Computed values

Formula & Symmetry & Theory & Binding energy of the lowest direct exciton [eV] & Energy of the lowest bright exciton [eV] & Refractive index at 589 nm with excitons \\
\hline
RbBa2TlI6 & R3 & HSE06+BSE & 0.926 & 3.905 & 2.132 \\